compound & system & theory & remark & flat-lying to heaped or upright conversion energy [eV] \\
\hline
cluster of 6 In atoms on Si(111) with each top Si atom bonded to one CH3 & no reaction with the surface & r2SCAN+rVV10 & this method missed its lab check; may include a change of the surface itself & -0.34 \\